First-principles data

| Formula | Symmetry | Case | Theory | Result |
|---|---|---|---|---|
| NiCuAl | P3m1 | - | PBEsol | lowest optical phonon at the zone centre (negative if imaginary) 110.6 cm⁻¹ |
| tetragonal PdNiPb | P4/nmm | using the PdNiGe cell parameters | r2SCAN | density of states within about 0.2 eV of the Fermi level 0.211 states/eV per atom |